We ran r²SCAN+SOC on MgSc2S4 (Pnma, no. 62) and found that its valence spin splitting is 0.00 meV, its valence spin splitting coefficient α is 0.00 eV Å, its conduction spin splitting is 0.00 meV and its conduction spin splitting coefficient α is 0.00 eV Å. We ran r²SCAN+SOC on RbTl2InCl6 (R-3, no. 148) and found that its valence spin splitting is 0.00 meV, its valence spin splitting coefficient α is 0.00 eV Å, its conduction spin splitting is 0.00 meV and its conduction spin splitting coefficient α is 0.00 eV Å. We ran r²SCAN+SOC on Sr3Lu4O9 (R3, no. 146) and found that its valence spin splitting is 0.00 meV and its conduction spin splitting is 0.00 meV. We ran r²SCAN+SOC on C13H10N2O2 (P-1, no. 2) and found that its valence spin splitting is 0.00 meV, its valence spin splitting coefficient α is 0.00 eV Å, its conduction spin splitting is 0.00 meV and its conduction spin splitting coefficient α is 0.00 eV Å. We ran r²SCAN+SOC on KSrBP2O8 (Cc, no. 9) and found that its valence spin splitting is 0.00 meV and its conduction spin splitting is 0.00 meV. We ran r²SCAN+SOC on Ca3Ta2O8 (C2/c, no. 15) and found that its valence spin splitting is 0.00 meV, its valence spin splitting coefficient α is 0.00 eV Å, its conduction spin splitting is 0.00 meV and its conduction spin splitting coefficient α is 0.00 eV Å. We ran r²SCAN+SOC on NH4In(HPO3)2 (P63mc, no. 186) and found that its valence spin splitting is 0.00 meV and its conduction spin splitting is 0.00 meV. We ran r²SCAN+SOC on CsSrAsSe4 (P21/m, no. 11) and found that its valence spin splitting is 0.00 meV, its valence spin splitting coefficient α is 0.00 eV Å, its conduction spin splitting is 0.00 meV and its conduction spin splitting coefficient α is 0.00 eV Å. When PbIn2SnCl6 (R3) is calculated with r²SCAN+SOC, the valence spin splitting is 0.00 meV and the conduction spin splitting is 210 meV. We ran r²SCAN+SOC on ZrTiCo2Sb2 (Pm, no. 6) and found that its valence spin splitting is 0.00 meV, its valence spin splitting coefficient α is 0.06 eV Å, its conduction spin splitting is 0.00 meV and its conduction spin splitting coefficient α is 0.11 eV Å. We ran r²SCAN+SOC on Ba3Al2P4 (C2/c, no. 15) and found that its valence spin splitting is 0.00 meV, its valence spin splitting coefficient α is 0.00 eV Å, its conduction spin splitting is 0.00 meV and its conduction spin splitting coefficient α is 0.00 eV Å. When Tl2ThTe3 (C2/m) is calculated with r²SCAN+SOC, the valence spin splitting is 0.00 meV, the valence spin splitting coefficient α is 0.00 eV Å, the conduction spin splitting is 0.00 meV and the conduction spin splitting coefficient α is 0.00 eV Å. We ran r²SCAN+SOC on Cs2S5 (P212121, no. 19) and found that its valence spin splitting is 10 meV and its conduction spin splitting is 1 meV. When Rb3CuO3 (P-1, no. 2) is calculated with r²SCAN+SOC, the valence spin splitting is 0.00 meV, the valence spin splitting coefficient α is 0.00 eV Å, the conduction spin splitting is 0.00 meV and the conduction spin splitting coefficient α is 0.00 eV Å. We ran r²SCAN+SOC on C11H16Cl2HgN4 (P-1, no. 2) and found that its valence spin splitting is 0.00 meV, its valence spin splitting coefficient α is 0.00 eV Å, its conduction spin splitting is 0.00 meV and its conduction spin splitting coefficient α is 0.00 eV Å. When KTlF2 (P21/m, no. 11) is calculated with r²SCAN+SOC, the valence spin splitting is 0.00 meV, the valence spin splitting coefficient α is 0.00 eV Å, the conduction spin splitting is 0.00 meV and the conduction spin splitting coefficient α is 0.00 eV Å. We ran r²SCAN+SOC on Ag2SnSiTe4 (Fmm2) and found that its valence spin splitting is 20 meV, its valence spin splitting coefficient α is 0.64 eV Å, its conduction spin splitting is 12 meV and its conduction spin splitting coefficient α is 0.45 eV Å. We ran r²SCAN+SOC on PNF2 (Cmc21) and found that its valence spin splitting is 0.00 meV and its conduction spin splitting is 0.00 meV. When Be(NH3)2F2 (P21/c, no. 14) is calculated with r²SCAN+SOC, the valence spin splitting is 0.00 meV, the valence spin splitting coefficient α is 0.00 eV Å, the conduction spin splitting is 0.00 meV and the conduction spin splitting coefficient α is 0.00 eV Å. When Ba2OSe (Pmn21) is calculated with r²SCAN+SOC, the valence spin splitting is 0.00 meV and the conduction spin splitting is 0.00 meV. We ran r²SCAN+SOC on Pb2CdUO8 (Cmmm, no. 65) and found that its valence spin splitting is 0.00 meV, its valence spin splitting coefficient α is 0.00 eV Å, its conduction spin splitting is 0.00 meV and its conduction spin splitting coefficient α is 0.00 eV Å. We ran r²SCAN+SOC on Ag2PbZrF8 (Pmmm) and found that its valence spin splitting is 0.00 meV, its valence spin splitting coefficient α is 0.00 eV Å, its conduction spin splitting is 0.00 meV and its conduction spin splitting coefficient α is 0.00 eV Å. When C7H14O6P2 (C2/c, no. 15) is calculated with r²SCAN+SOC, the valence spin splitting is 0.00 meV, the valence spin splitting coefficient α is 0.00 eV Å, the conduction spin splitting is 0.00 meV and the conduction spin splitting coefficient α is 0.00 eV Å. We ran r²SCAN+SOC on SrCeO3 (Pnma) and found that its valence spin splitting is 0.00 meV, its valence spin splitting coefficient α is 0.00 eV Å, its conduction spin splitting is 0.00 meV and its conduction spin splitting coefficient α is 0.00 eV Å.